Ta2W3 (R-3m, no. 166) (uniaxially strained by -4.5% along [0001]) was studied in EAM (force field), where its strain-induced change in total energy equals 40.38 meV/atom and its axial stress under uniaxial loading (tensile positive) equals -18.41 GPa.
NbV5 (Cmmm, no. 65) (-1% (001) biaxial strain) was studied in PET-OMAD-S (machine-learned potential), where its strain-induced change in total energy equals 1.736 meV/atom and its ⟨σ∥⟩ (tension positive) equals -2.057 GPa.
Within r2SCAN, stannite Cu2HgGeS4 (I-42m) (+2% uniaxial strain along [100]) is found to have a strain-induced change in total energy of 1.259 meV/atom and an axial stress under uniaxial loading (tensile positive) of 1.036 GPa.
Within PBEsol, W4Ru2CoCu (Amm2, no. 38) (uniaxially strained by -1% along [001]) (remark: doubtful) is found to have a strain-induced change in total energy of 1.328 meV/atom.
ordered Hf0.75Zr0.25O2 (P-4m2, no. 115) (-2% (110) biaxial strain) was studied in optB88-vdW, where its strain-induced change in total energy equals 12.76 meV/atom and its ⟨σ∥⟩ (tension positive) equals -9.483 GPa.
Within r2SCAN, YbPt (Pm-3m, no. 221) (+2.4% (111) biaxial strain) is found to have a strain-induced change in total energy of 11.25 meV/atom and a ⟨σ∥⟩ (tension positive) of 3.508 GPa.
Within PET-OMat-S (machine-learned potential), CaTiPb2O6 (P4mm, no. 99) ((001)-plane biaxial strain: +1.5%, cell clamped out of plane) is found to have a strain-induced change in total energy of 4.238 meV/atom and a ⟨σ∥⟩ (tension positive) of 2.842 GPa.
YAlCl6 (C2, no. 5) (+2% (001) biaxial strain) was studied in PET-OMat-S+D3(BJ) (machine-learned potential), where its strain-induced change in total energy equals 3.947 meV/atom and its ⟨σ∥⟩ (tension positive) equals 1.183 GPa.
Within MACE-MPA-0 (machine-learned potential), ordered Ge0.875Si0.125 (P-4m2, no. 115) ((001)-plane biaxial strain: -2.4%, cell clamped out of plane) is found to have a strain-induced change in total energy of 14.90 meV/atom and a ⟨σ∥⟩ (tension positive) of -4.589 GPa.
Within rev-vdW-DF2, HgGaBr4 (P-1, no. 2) (+1.5% (001) biaxial strain) is found to have a strain-induced change in total energy of 0.670 meV/atom and a ⟨σ∥⟩ (tension positive) of 0.307 GPa.
Within PET-OMat-S (machine-learned potential), HfTi3CrC5 (R3m, no. 160) (-2.25% (0001) biaxial strain) is found to have a strain-induced change in total energy of 16.94 meV/atom and a ⟨σ∥⟩ (tension positive) of -11.87 GPa.
Within PET-OMat-S (machine-learned potential), Mo4Au3O12 (Im-3, no. 204) (+1% (001) biaxial strain) is found to have a strain-induced change in total energy of 2.116 meV/atom and a ⟨σ∥⟩ (tension positive) of 2.594 GPa.
Within r2SCAN+D3(BJ), C2Cl2FNS (P212121, no. 19) ((001)-plane biaxial strain: +3.6%, cell clamped out of plane) is found to have a strain-induced change in total energy of 2.506 meV/atom and a ⟨σ∥⟩ (tension positive) of 0.477 GPa.
Within AM05, wurtzite CdO (uniaxially strained by -2% along [11-20]) is found to have a strain-induced change in total energy of 1.026 meV/atom and an axial stress under uniaxial loading (tensile positive) of -0.990 GPa.
Within r2SCAN, In3Ga4Sb3As4 (R3m, no. 160) (-3% (10-10) biaxial strain) is found to have a strain-induced change in total energy of 18.68 meV/atom and a ⟨σ∥⟩ (tension positive) of -3.637 GPa.
Within PET-OMat-S (machine-learned potential), Fe3Si (Fm-3m, no. 225) (uniaxially strained by -1.2% along [001]) is found to have a strain-induced change in total energy of 0.840 meV/atom and an axial stress under uniaxial loading (tensile positive) of -2.005 GPa.
Within rev-vdW-DF2, tellurite (TeO2) (-4.5% (001) biaxial strain) (remark: doubtful: two programs disagree under rev-vdW-DF2) is found to have a strain-induced change in total energy of 16.91 meV/atom.
Within r2SCAN, 4BS (Pb5SO8) (-1% (001) biaxial strain) is found to have a strain-induced change in total energy of 0.649 meV/atom and a ⟨σ∥⟩ (tension positive) of -0.696 GPa.
Within PET-OMAD-S (machine-learned potential), Mg2Pb3S3Se2 (Imm2, no. 44) ((001)-plane biaxial strain: +2%, cell clamped out of plane) is found to have a strain-induced change in total energy of 7.021 meV/atom and a ⟨σ∥⟩ (tension positive) of 2.245 GPa.
Mn2FeCoC4 (I-4, no. 82) (-3.6% axial strain along [001] at fixed cross-section) was studied in MACE-MPA-0 (machine-learned potential), where its strain-induced change in total energy equals 8.310 meV/atom and its axial stress under uniaxial loading (tensile positive) equals -8.004 GPa.
Within r2SCAN, Hg4ZnSe2Te3 (R3m) (+1.5% shear strain between [0001] and [1-100]) is found to have a strain-induced change in total energy of 0.291 meV/atom and a shear stress σs of 0.197 GPa.
Y3CuSe6 (P-1, no. 2) (uniaxially strained by +2% along [001]) was studied in HISS, where its strain-induced change in total energy equals 2.167 meV/atom and its axial stress under uniaxial loading (tensile positive) equals 1.361 GPa.
Within EAM (force field), ordered W1.5Mo1.5Pt (P-4m2, no. 115) (-1.2% (001) biaxial strain) is found to have a strain-induced change in total energy of 1.422 meV/atom and a ⟨σ∥⟩ (tension positive) of -1.162 GPa.
Within PBEsol, Y6ScGaN8 (P2/m, no. 10) (+1.5% (001) biaxial strain) is found to have a strain-induced change in total energy of 6.838 meV/atom and a ⟨σ∥⟩ (tension positive) of 5.483 GPa.